Computed values

When Sc2Au2In3 in C2/m is calculated with r²SCAN, the electronic DOS in a window of about ±0.2 eV centered on the Fermi energy is 0.364 states/eV per atom.
When rhombohedral In2V3 in R-3m (P = 2 GPa) is calculated with AM05, the electronic DOS in a window of about ±0.2 eV centered on the Fermi energy is 0.887 states/eV per atom.
When tetragonal Pd7W in I4/mmm is calculated with HSE06, the electronic DOS in a window of about ±0.2 eV centered on the Fermi energy is 0.445 states/eV per atom.
We ran HSE06 on rhombohedral Al2Co3Mo3 in R32 and found that its electronic DOS in a window of about ±0.2 eV centered on the Fermi energy is 0.623 states/eV per atom.
We ran MGGAC on tetragonal Cu5MnSb in P4/mmm and found that its electronic DOS in a window of about ±0.2 eV centered on the Fermi energy is 0.380 states/eV per atom, its electron spin polarization in an energy window around EF is -14.51 % and its highest spin magnetic moment among all atomic sites is 4.002 μB.
We ran r²SCAN on cubic NO3Sc4 in Pm-3m and found that its electronic DOS in a window of about ±0.2 eV centered on the Fermi energy is 0.336 states/eV per atom, its Hill shear modulus is 134.6 GPa, its isotropic Young's modulus in the Voigt–Reuss–Hill (VRH) scheme is 329.6 GPa, its single-crystal elastic constant C11 is 422.2 GPa, its single-crystal elastic constant C12 is 88.06 GPa and its single-crystal elastic constant C44 is 116.4 GPa.
When trigonal Hf3N4Y2 in P-3m1 (keeping the Sc2Hf3N4 lattice) is calculated with PBEsol (remark: doubtful), the electronic DOS in a window of about ±0.2 eV centered on the Fermi energy is 0.341 states/eV per atom.
We ran r²SCAN on FeCo5Al4 in P4/mmm (at 10 GPa) and found that its electronic DOS in a window of about ±0.2 eV centered on the Fermi energy is 0.249 states/eV per atom, its electron spin polarization in an energy window around EF is 50.93 % and its highest spin magnetic moment among all atomic sites is 2.959 μB.
When rhombohedral AlCo4Hf3 in R-3m (keeping the Hf3Ru4Al lattice) is calculated with LAK, the electronic DOS in a window of about ±0.2 eV centered on the Fermi energy is 0.247 states/eV per atom, the electron spin polarization in an energy window around EF is 87.23 % and the highest spin magnetic moment among all atomic sites is 1.479 μB.
When orthorhombic Co2IrNb in Amm2 is calculated with mBEEF, the electronic DOS in a window of about ±0.2 eV centered on the Fermi energy is 0.724 states/eV per atom.
We ran PBEsol on trigonal Co3CuNi2 in P3m1 and found that its electronic DOS in a window of about ±0.2 eV centered on the Fermi energy is 1.002 states/eV per atom, its electron spin polarization in an energy window around EF is -66.86 % and its highest spin magnetic moment among all atomic sites is 1.620 μB.
When orthorhombic TeZr2 in Cmcm ((010) in-plane biaxial strain of -3%) is calculated with r2SCAN+SOC, the electronic DOS in a window of about ±0.2 eV centered on the Fermi energy is 0.565 states/eV per atom.
When InAl2C in P63/mmc (at 6 GPa) is calculated with HSEsol, the electronic DOS in a window of about ±0.2 eV centered on the Fermi energy is 0.115 states/eV per atom.
We ran r²SCAN on trigonal Se2SnTe2Zr in P-3m1 and found that its electronic DOS in a window of about ±0.2 eV centered on the Fermi energy is 0.243 states/eV per atom.
When AuCuIn2Sb4 in P3m1 is calculated with r²SCAN (remark: doubtful), the electronic DOS in a window of about ±0.2 eV centered on the Fermi energy is 0.431 states/eV per atom.
We ran HSE06 on AlB2-type TaB2 in P6/mmm and found that its electronic DOS in a window of about ±0.2 eV centered on the Fermi energy is 0.274 states/eV per atom and its ⟨vF⟩ is 10.56 10⁵ m/s.